HISS run on 4H-SiC (P63mc), Ta on Si's site, on the quasi-cubic site of Si, net spin 1 μB at charge 0 and 2 μB at charge -1 (remark: such values missed their lab check) finished: luminescence band width at 0 K for capture of a hole by the defect with charge -1 = 0.32 eV
ωB97M-V//ωB97X-D3(BJ) run on gaseous AlMe(OSiH3), name: methyl(siloxo)aluminium finished: Al 3s character of the orbital vacated on vertical ionization = 37 %, Al 3p character of the orbital vacated on vertical ionization = 30 %, C 2p character of the orbital vacated on vertical ionization = 13 %, O 2p character of the orbital vacated on vertical ionization = 6 %, ionized-orbital character not attributable to occupied free-atom shells (vertical ionization) = 6 %, root-mean-square radius of the orbital emptied on vertical ionisation = 1.8 Å
r²SCAN+rVV10 run on AsH3 on O-precovered Ru(0001) (quarter monolayer, hcp hollows, 2×2 periodicity), coverage 0.99 per nm², reacted: split into As (on Ru) and 3 × H (on Ru), 3 As-H bonds opened (remark: not checked against measurements; other products may be lower) finished: reactive adsorption energy relative to the gas-phase molecule (negative = exothermic) = -3.17 eV
r²SCAN + SOC + Boltzmann transport with a constant mean free path run on CaPtSi (P2_1/c, #14), r2SCAN structure, axes b < a < c (remark: the same calculation in r2SCAN missed its lab check) finished: 1/(e·abs(mean RH)) at 295 K = 2.27 ×10²² cm⁻³, Hall mobility per nanometre of carrier mean free path (T = 295 K) = 0.702 cm² V⁻¹ s⁻¹